First-principles data

Compound; Space group; Functional; ΔEf [eV per atom]
EuBi3; Pm-3m, #221; r2SCAN; -0.51
NaWF7; Cm, #8; r2SCAN; -2.94
Ag3NSeO3; R3c; r2SCAN; -0.10
Ra2BaI6; I4/mmm, #139; r²SCAN+rVV10; -2.04